Li/B co-substituted wurtzite ZnO with cation-site fractions of 8.33% Li and 8.33% B, zero external stress, random alloy modelled by one Zn40Li4B4O48 SQS by hybrid DFT (HSE06) (remark: not checked against measurements) -> lattice constant a 3.221 Å, lattice constant c 5.114 Å
reaction CH3C(CH2)C(CH3)CH3* → dmbd* + H* on Ru/Si-terminated CsCl-type RuSi(110), dmbd: 2,3-dimethylbutadiene by harmonic transition-state theory on rev-vdW-DF2 (remark: this method missed its lab check on barriers) -> log10 of the forward rate constant in s⁻¹ (200 °C) 7.2, log10 of the forward rate constant in s⁻¹ (300 °C) 8.3, log10 of the forward rate constant in s⁻¹ (400 °C) 9.0, log10 of the backward rate constant in s⁻¹ (300 °C, per site at unit coverages) 7.3
gas-phase dissociative ionization e⁻ + GeMe2(NH2)2 → GeMe(NH2)2 + CH3⁺ + 2 e⁻ by r²SCAN-D4//ωB97X-D3(BJ) (remark: not checked against measurements) -> thermochemical threshold energy at 0 K 13.16 eV
a-InGaZnO4, In atom (bonded to 6 O; 3.33 Å from the defect) at interstitial H (charge -1; as a hydroxyl; nearest metals Zn at 2.4 Å, Ga at 2.4 Å, Zn at 2.7 Å, In at 3.1 Å and In at 3.3 Å) by LAK on r²SCAN geometries (remark: such values missed their lab check, which had only other elements; a learned potential made the glass; metals trap two of the electrons, and in HSE06 such forms are almost never as stable as charge +1; includes a lasting rearrangement of the glass) -> quadrupole coupling C_Q of ¹¹⁵In 87 MHz
O-doped wurtzite AlN with O on 6.25% of anion sites and charge-compensating vacancies on 2.08% of cation sites, epitaxial (0001) film, in-plane biaxial strain of -1%, Al47N45O3 supercell by DFT (LDA) (remark: the same calculation in r2SCAN+rVV10 missed its lab check) -> electromechanical coupling kt² 6.1 %
wurtzite AlN with Be on 6.25% of the cation sites and compensating vacancies on 2.08% of the N sites, stress-free, one quasi-random Al45Be3N47 cell, uniform polarization reversal through the layered hexagonal structure by r²SCAN+rVV10 (remark: not checked against measurements) -> switching barrier 185.9 meV per formula unit, energy of the reversed state relative to the start, with the dopants left in place -0.6 meV per formula unit, spontaneous polarization (half the charge switched along c) 130.2 μC/cm²
V_N in a TaN(001)/a-HfO2/TaN(001) stack with 4.8 extra O atoms per nm², 4.4 Å into the electrode, measured from interface 1, bonded to 6×Ta, 8.0×10¹³/cm² by LAK (remark: one site in one model; only its sign was checked against measurements) -> shift of the electron barrier (positive if the effective work function rises) -0.02 eV
β-Si3N4(0001) with surface densities of 6.0 nm⁻² NH2 and 6.0 nm⁻² NH, following replacement of 4.0 nm⁻² NH2 with F, 1.50 nm² surface cell by HSE06//r²SCAN+rVV10 -> shift of the vacuum level from the unmodified surface (against the potential deep in the slab) 1.27 eV
amorphous SiO2 with one OH group to six Si (modelled as Si36O75H6), one HCl molecule, at one cell's lowest site, centred 2.79 Å from the nearest atom of the undisturbed glass, closest contact H to O 1.69 Å, at rest by r²SCAN+rVV10 (remark: the glass is a bond-switching model) -> Bader charge of the molecule -0.02 e, bond length in the molecule 1.318 Å, largest displacement of an atom of the glass 0.66 Å, strain energy of the glass 0.08 eV
gas-phase reaction Ir(acac)(CO)2 + NH3 → Ir(NH2)(CO)2 + Hacac, acac: acetylacetonato by ωB97M(2)//PBE0-D3(BJ) (remark: not checked against measurements) -> reaction enthalpy at 298 K 145.4 kJ/mol
gaseous AlMe(OSiMe3), name: methyl(trimethylsiloxo)aluminium by binary-encounter-Bethe (BEB) theory on Hartree-Fock orbitals with an ωB97M-V threshold (remark: not checked against measurements) -> total electron-impact ionization cross section at 8 eV 0.208 Å², total electron-impact ionization cross section at 10 eV 0.641 Å², total electron-impact ionization cross section at 12 eV 1.16 Å², total electron-impact ionization cross section at 15 eV 2.68 Å², total electron-impact ionization cross section at 20 eV 7.20 Å², total electron-impact ionization cross section at 30 eV 13.4 Å²
TaNiAs (Pnma, no. 62), r2SCAN-relaxed structure, b < a < c by PBEsol + Boltzmann transport with a constant mean free path (remark: the same calculation in r2SCAN missed its lab check) -> apparent carrier density from the size of the mean Hall coefficient at 295 K 0.285 ×10²² cm⁻³, Hall mobility at 295 K per nm of mean free path 4.58 cm²/(V s)
methylated amorphous SiO2 with 2.8 Si-CH3/nm² and 1.4 OH/nm² (model of SiOCH), reaction O-H* + MoO2Cl2 → O-MoO2Cl* + HCl at a full inhibitor layer of acetic acid (bound by AcOH + OH* → C2H3O2* + H2O; 0.7 per nm²), lateral cell area 1.45 nm², under 10 Pa of gas by transition-state theory on optB88-vdW//r²SCAN+rVV10 (remark: not checked against measurements; one patch of a glass that a learned potential made; the slab may have a lower form; with estimated vibrations) -> Arrhenius activation energy of the reaction from the adsorbed state (400 °C) 1.00 eV, log10 of the rate constant of the reaction from the adsorbed state in s⁻¹ (400 °C) 5.0, log10 of the reverse rate constant in s⁻¹ (400 °C) 8.4, Arrhenius activation energy of desorption of the gaseous product (400 °C) 0.29 eV, log10 of the rate constant of desorption of the gaseous product in s⁻¹ (400 °C) 12.7, log10 of the reaction probability per collision (400 °C) -7.8
isolated system of one neutral sodium atom and one neutral silver atom, most stable electronic state found, E = 0 for the dissociated atoms by scalar-relativistic MP2 (remark: not checked against measurements) -> interaction energy (1.8 Å apart) 1.622 eV, interaction energy (2 Å apart) -0.215 eV, interaction energy (2.2 Å apart) -1.071 eV
intermediate of the gas-phase oxidative addition Rh(EtCp) + SiH4 → RhH(EtCp)(SiH3), triplet, both the breaking and the forming bonds present by r²SCAN-D4//ωB97X-D3(BJ) (remark: not checked against measurements) -> enthalpy at 298 K relative to the separated reactants -152.9 kJ/mol
hcp Ru(0001) / L12 Ni3Si(111) junction, from bottom to top, interface supercell of 13:4 surface cells, strain no more than 0.2%, close-packed rows 14° off those of the crystal before by DFT (PBEsol) (remark: the same calculation in r2SCAN missed its lab check; an idealized interface) -> work of adhesion (between the lower Ru and the upper Ni3Si) 4.28 J/m²